r²SCAN+rVV10 with HSE06 band edges predicts that P-3m1 MgCl2 (0001) covered by R-3m PtCoO2 (01-12) (remark: this method failed a lab check: a barrier's change between two metals on one substrate) has a φBn of 2.56 eV and a φBp of 4.44 eV.
r²SCAN+rVV10 with HSE06 band edges predicts that Pm-3m KTaO3 (110) covered by P4/mmm NbRu (111) (remark: this method failed a lab check: a barrier's change between two metals on one substrate) has a φBn of -0.181 eV and a φBp of 3.61 eV.
r²SCAN+rVV10 with HSE06 band edges gives P-3m1 MgO2H2 (0001) covered by R-3m Pt3Te4 (0001) (remark: this method failed a lab check: a barrier's change between two metals on one substrate) a φBn of 5.50 eV and a φBp of 1.04 eV.
r²SCAN+rVV10 with HSE06 band edges predicts that monolayer Sb2Te3 on Ti(0001) (remark: the sheet didn't stay whole; this method failed a lab check: a barrier's change between two contacts, against spectra) has a φBn of -0.132 eV and a φBp of 0.866 eV.
r²SCAN+rVV10 with HSE06 band edges predicts that P-3m1 SrMg2As2 (10-11) covered by I4/mcm Hf2Si (101) (remark: this method failed a lab check: a barrier's change between two metals on one substrate) has a φBn of 0.473 eV and a φBp of 1.38 eV.
r²SCAN+rVV10 with HSE06 band edges predicts that ML MoTe2/Pt (110) (remark: this method failed a lab check: a barrier's change between two contacts, against spectra) has a φBn of 0.820 eV and a φBp of 0.555 eV.
r²SCAN with HSE06 band edges predicts that MoSi2 on Ga2AsSb(110) (remark: this method failed a lab check: a barrier's change between two contacts on one III–V crystal; this method failed a lab check: a barrier's change between two nitrides or other such compounds on Si or Ge) has a φBn of 0.0856 eV and a φBp of 0.326 eV.
r²SCAN+rVV10 with HSE06 band edges predicts that Im-3m Nb(100) on Fm-3m SrO(100) (remark: this method failed a lab check: a barrier's change between two metals on one substrate) has a φBn of 0.568 eV and a φBp of 4.21 eV.
r²SCAN+rVV10 with HSE06 band edges predicts that the interface between Ta (110) and Sr-terminated SrHfO3 (101) has a φBn of 1.24 eV.
r²SCAN+rVV10 with HSE06 band edges predicts that P63mc ZnO (0001)A covered by P63/mmc La (0001) (remark: this method failed a lab check: a barrier's change between two metals on one substrate) has a φBn of 0.305 eV and a φBp of 2.22 eV.
r²SCAN with HSE06 band edges gives Ho deposited on CdS (0001) (remark: this method failed a lab check: a barrier's change between two contacts on one III–V crystal; this method failed a lab check: a barrier's change between two nitrides or other such compounds on Si or Ge; 4f levels left out) a φBn of -0.458 eV and a φBp of 2.62 eV.
r²SCAN+rVV10 with HSE06 band edges predicts that P42/mnm IrO2(101) on I-42d CaGeN2(101) (remark: this method failed a lab check: a barrier's change between two metals on one substrate) has a φBn of 2.72 eV and a φBp of 1.29 eV.